Computed values

Formula	System	Functional	Remark	Result
elementary step CCCHCO* + * → CHCC* + CO* on Ru(10-11)	-	r2SCAN+rVV10//rev-vdW-DF2	the same calculation in rev-vdW-DF2 missed its lab check	ETS − EIS, with the adsorbed reactant as initial state 0.61 eV
amorphous In-Zn oxide (In:Zn = 1:3)	Zn atom (bonded to 4 O; 3.31 Å from the defect) at interstitial H (charge -1; as a hydroxyl; nearest metals Zn at 2.3 Å, Zn at 2.5 Å, Zn at 2.6 Å, In at 2.7 Å and Zn at 3.0 Å)	r²SCAN	not checked against measurements; a learned potential made the glass; it may ionize in a larger cell; metals trap two of the electrons, and in HSE06 such forms are almost never as stable as charge +1; without the cell's charged background, about 0.2 eV higher per unit of positive charge; with the core hole its sign may differ	ΔEB(Zn 1s, initial state) with respect to the pristine-film Zn average 0.31 eV; initial-state contribution to the Zn 1s binding energy shift, referenced to the same atom with no defect present 0.00 eV